tetragonal HfZrTi<sub>2</sub>P<sub>2</sub> [I4mm, No. 107] was studied in DFT (r2SCAN), where its energy width of the hyperbolic regime equals 0.00 eV, its CIE 1976 a,b chroma equals 3, its CIELAB L* equals 77.3, its colour coordinate a* equals 2, its b* (yellowness/blueness) equals 3 and its smallest principal value of ħω_p equals 2.12 eV. Within DFT (r2SCAN), rhombohedral Ti<sub>2</sub>CN [R-3m, No. 166] is found to have an energy width of the hyperbolic regime of 0.00 eV, a CIE 1976 a,b chroma of 8, a CIELAB L* of 61, a colour coordinate a* of 1, a b* (yellowness/blueness) of -8 and a smallest principal value of ħω_p of 6.22 eV. tetragonal Mo<sub>2</sub>N was studied in DFT (r2SCAN), where its energy width of the hyperbolic regime equals 0.00 eV, its CIE 1976 a,b chroma equals 2, its CIELAB L* equals 80.1, its colour coordinate a* equals -2, its b* (yellowness/blueness) equals -1 and its smallest principal value of ħω_p equals 5.01 eV. Within DFT (r2SCAN), tetragonal Ni<sub>9</sub>SiSb<sub>2</sub> [P4/mmm, No. 123] is found to have an energy width of the hyperbolic regime of 0.00 eV, a CIE 1976 a,b chroma of 11, a CIELAB L* of 83, a colour coordinate a* of 1, a b* (yellowness/blueness) of 11 and a smallest principal value of ħω_p of 2.84 eV.